DFT results

We ran r2SCAN-D4//ωB97X-D3(BJ) on the gas-phase reaction HfCl4 + Si(OCH3)(OSiH3)3 → Hf(CH3O)Cl3 + SiCl(OSiH3)3 (second reactant: a molecular model of a methoxy group; surface modeled: silica) (remark: not checked against measurements; the saddle lies below the separated products; another of the model's groups binds in the highest saddle, which may lie too low) and found that its enthalpic barrier at 298 K from infinitely separated reactants along the singlet reaction path is 8.9 kJ mol⁻¹.
When the gas-phase reaction SnH3(SiMe3) → SnH2 + SiHMe3 is calculated with ωB97M(2)//PBE0-D3(BJ) (remark: not checked against measurements), the ΔH^‡(298 K), single step is 126.6 kJ mol⁻¹.
When the silyl-transfer reaction SiCl₄ + SiH₄ → SiH₃SiCl₃ + HCl in the gas phase is calculated with PW6B95-D3(BJ)//ωB97X-D3(BJ) (remark: not checked against measurements), the enthalpic barrier at 298 K from infinitely separated reactants along the singlet reaction path is 255.1 kJ mol⁻¹.
When the gas-phase reaction SiBr₄ + HCOOH → SiBr₃OCHO + HBr is calculated with ωB97M-V//ωB97X-D3(BJ) (remark: this method missed its lab check on activation energies; part of the path wasn't followed, so the barrier may be higher), the enthalpic barrier at 298 K from infinitely separated reactants along the singlet reaction path is 72.0 kJ mol⁻¹.